Simulation summary

| Formula | Space group | Case | Functional | Work function Φ [eV] |
|---|---|---|---|---|
| Fe2MnGa | Fm-3m | (311) surface | r2SCAN meta-GGA | 3.9 |
| cubic perovskite YRh3B | - | (111) face | r²SCAN+rVV10 | 4.6 |
| erbium mercury telluride (Er5Hg2Te2) | Cmce | (100) face | r²SCAN+rVV10 | 3.6 |
| Hf3O | P-31m | (0001) surface | DFT (PBEsol) | 3.9 |
| CoAl2 | Fm-3m | (111) surface, no spin | DFT (PBEsol) | 4.3 |
| Nb-Rh-Al compound Nb6RhAl | Pm-3 | (201) face | r2SCAN meta-GGA | 4.1 |
| magnesium aluminum silicide (MgAl2Si2) | P-3m1 | (0001) face | r2SCAN meta-GGA | 3.0 |
| beryllium aluminum boride (BeAlB4) | P6/mmm | (0001) face | r2SCAN meta-GGA | 3.0 |
| ErNbRu2 | Fm-3m | (110) surface | r2SCAN meta-GGA | 3.9 |
| ordered Mg2.5Zn0.5Ga | I4/mcm | (101) face | r2SCAN meta-GGA | 3.7 |
| U4WMo | P6/mmm | (10-13) surface | DFT-LDA | 4.1 |
| CsCl-type MnNi | - | (210) face | r2SCAN meta-GGA | 4.2 |